First-principles data

optB86b-vdW run on rhombohedral Ni7Ca3SiGe in R3m, #160 (remark: doubtful: it includes the strain energy of another functional's geometry) finished: energy of mixing ΔE_mix (reference states: Ca3Ni7Si2 and Ca3Ni7Ge2, both in space group R-3m) = 3.755 meV/atom